* ruthenium silicide (RuSi) in Pm-3m, molybdenum interstitial migration: optB86b-vdW on r²SCAN geometries (remark: not checked against measurements; a lower path may be missing) migration barrier (in all three dimensions) 1.15 eV, solution energy at the highest saddle (against bulk Mo) 8.45 eV, migration barrier as a true interstitial, never resting on a host atom's site 0.40 eV
* molybdenum carbide (Mo2C) in Pbcn, zirconium diffusing by the vacancy mechanism, on Mo's site, paired with a vacancy of Mo, axes a < c < b: r²SCAN (remark: not checked against measurements; activation energies built on it missed their lab check) migration barrier (within the (010) plane) 2.60 eV, upper bound on the migration barrier (in all three dimensions) 2.67 eV, top of the highest hop in which the guest moves (above the lowest guest-vacancy pair) 1.63 eV
* V2AlC in P63/mmc, Sc migration by the vacancy mechanism, on Al's site, paired with a vacancy of Al: r²SCAN (remark: not checked against measurements; an upper bound; activation energies built on it missed their lab check) migration barrier (within the (001) plane) 0.91 eV, top of the highest hop in which the guest moves (above the lowest guest-vacancy pair) 0.75 eV
* TiSi2 in Cmcm, Be migration by the interstitial mechanism, axes a < c < b: optB86b-vdW on r²SCAN geometries (remark: not checked against measurements) migration barrier (along [001]) 2.29 eV, migration barrier (within the (010) plane) 2.36 eV, migration barrier (in all three dimensions) 2.53 eV, solution energy at the highest saddle (against bulk Be) 3.93 eV
* HfB2 in P6/mmm, Mo migration by the vacancy mechanism, on Hf's site, paired with a vacancy of Hf: optB86b-vdW on r²SCAN geometries (remark: not checked against measurements; a lower path may be missing; activation energies built on it missed their lab check) migration barrier (within the (001) plane) 6.62 eV, top of the highest hop in which the guest moves (above the lowest guest-vacancy pair) 6.62 eV
* TiC in Fm-3m, Sn migration by the interstitial mechanism: RPBE on r²SCAN geometries (remark: not checked against measurements) migration barrier (in all three dimensions) 4.67 eV, solution energy at the highest saddle (against bulk Sn) 13.70 eV, energy of the true interstitial above the lowest form, where it takes a host atom's site 3.32 eV, migration barrier as a true interstitial, never resting on a host atom's site 1.35 eV
* TaN in P-6m2, Zn migration by the vacancy mechanism, on N's site, paired with a vacancy of N: RPBE on r²SCAN geometries (remark: not checked against measurements; activation energies built on it missed their lab check) migration barrier (within the (001) plane) 3.27 eV, upper bound on the migration barrier (in all three dimensions) 5.16 eV, top of the highest hop in which the guest moves (above the lowest guest-vacancy pair) 1.08 eV
* theta-Al2O3, aluminum-vacancy-assisted migration of aluminum-site beryllium, path: the lowest for long-range travel along one line, charge -4: HSE (remark: the pair may not be bound; not checked against measurements) migration barrier 2.30 eV
* diffusion of the interstitial H along the coincidence interface of Si-terminated NiSi2(111) with Si-terminated 3C-SiC(111), matched at 9:13 surface cells, rotated by 13.9°, SiC strained by 2.9% and 2.9%: r²SCAN (remark: this method missed its lab check; an idealized interface; some host atoms leave their sites in the lowest form) migration barrier (along [-101]) 1.07 eV, migration barrier (along [1-21]) 1.07 eV, migration barrier in the easiest direction minus the bulk's 0.79 eV, migration barrier in the easiest direction minus the bulk's, plus the segregation energy -0.56 eV
* Ag in Fm-3m, scandium diffusing by the vacancy mechanism, on Ag's site, paired with a vacancy of Ag: PBEsol on r²SCAN geometries (remark: not checked against measurements) migration barrier (in all three dimensions) 0.69 eV, top of the highest hop in which the guest moves (above the lowest guest-vacancy pair) 0.64 eV, solute-vacancy binding energy (positive if they attract) -0.05 eV
* Nb in Im-3m, Os migration by the vacancy mechanism, on Nb's site, paired with a vacancy of Nb: RPBE on r²SCAN geometries (remark: not checked against measurements) migration barrier (in all three dimensions) 1.92 eV, top of the highest hop in which the guest moves (above the lowest guest-vacancy pair) 1.92 eV, solute-vacancy binding energy (positive if they attract) 0.22 eV
* Ti2CN in I41/amd, Mn migration by the vacancy mechanism, an ordered alloy, on Ti's site, paired with a vacancy of Ti: PBEsol on r²SCAN geometries (remark: not checked against measurements; activation energies built on it missed their lab check) migration barrier (in all three dimensions) 4.13 eV, top of the highest hop in which the guest moves (above the lowest guest-vacancy pair) 3.18 eV
* zinc-blende ZnS, bromine interstitial migration, path: the lowest for long-range travel, charge +1: r²SCAN (remark: not checked against measurements) migration barrier 0.85 eV, migration volume (positive if pressure raises the barrier) -1.6 Å³, slope of the migration barrier with tensile biaxial strain in the (001) plane (minimum over orientations) -27 meV/%, slope of the migration barrier with tensile biaxial strain in the (001) plane (maximum over orientations) 73 meV/%, slope of the migration barrier with tensile strain under uniaxial stress along [110] (minimum over orientations) -17 meV/%, slope of the migration barrier with tensile strain under uniaxial stress along [110] (maximum over orientations) 43 meV/%
* niobium nitride (Nb2N) in P-31m, osmium interstitial migration: PBEsol on r²SCAN geometries (remark: not checked against measurements) migration barrier (within the (001) plane) 2.08 eV, migration barrier (in all three dimensions) 3.04 eV, solution energy at the highest saddle (against bulk Os) 7.53 eV
* NbAl3 intermetallic in I4/mmm, iron diffusing by the vacancy mechanism, on Al's site, paired with a vacancy of Al: PBEsol on r²SCAN geometries (remark: not checked against measurements; activation energies built on it missed their lab check) migration barrier (within the (001) plane) 1.14 eV, upper bound on the migration barrier (in all three dimensions) 1.25 eV, top of the highest hop in which the guest moves (above the lowest guest-vacancy pair) 1.14 eV
* RuTi in Pm-3m, Cd migration by the vacancy mechanism, on Ru's site, paired with a vacancy of Ru: RPBE on r²SCAN geometries (remark: not checked against measurements; an upper bound; activation energies built on it missed their lab check) migration barrier (in all three dimensions) 3.76 eV, top of the highest hop in which the guest moves (above the lowest guest-vacancy pair) 1.48 eV